* Na4BaO3 in #119: r²SCAN volume per atom 17 Å³/atom
* potassium aluminum carbonate hydroxide (KAl(CO3)(OH)2) in #63: DD-r2SCANH calculated bandgap 10.1 eV
* UMn2P2 in #139: r²SCAN density 8.56 g/cm³, decomposition energy (negative if stable) 73 meV/atom, energy of cohesion 4.54 eV/atom, electronic DOS g(EF) 0.55 per eV per atom
* MgSiAsP in #26: HSE06 calculated bandgap 1.4 eV
* Tl2TeBr6 in #128: r2SCAN+rVV10 density 5.79 g/cm³, decomposition energy (negative if stable) -37 meV/atom, energy of cohesion 2.47 eV/atom
* Li2Mn3Fe2O10 in Cm: r2SCAN+U calculated bandgap 1.3 eV
* TbSF in #62: GGA-PBE formation energy from the elements -3.0 eV/atom
* ScNiGe in #62: r²SCAN modulus of rigidity (G) 68 GPa, modulus of elasticity 175 GPa
* manganese(II,III) oxide (Mn3O4) in #166, double counting: following, kelvin: 600: PBEsol+DMFT at 600 K, paramagnetic DMFT band gap in the paramagnetic phase 1.6 eV, maximum single-axis long-lived local moment of the paramagnetic phase from DMFT 4.8 μB, largest equal-time local moment ⟨m_z²⟩^(1/2) from dynamical mean-field theory (DMFT) 4.86 μB
* CaPd2In in #225: GGA-PBE volume per atom 20 Å³/atom
* K4ZnP2 in #166: LAK density 1.98 g/cm³, decomposition energy (negative if stable) -86 meV/atom
* KLuGeS4 in P21: r²SCAN formation energy from the elements -1.4 eV/atom
* RhNbO4 in #35: r²SCAN formation energy from the elements -2.1 eV/atom
* Ba2Cd in #139: r2SCAN+rVV10 formation energy from the elements -0.3 eV/atom
* GdCu4Al8 in I4/mmm: r²SCAN formation energy from the elements -0.3 eV/atom
* Na2Tl10O5Cl2 in #10: HSE06 calculated bandgap 0.9 eV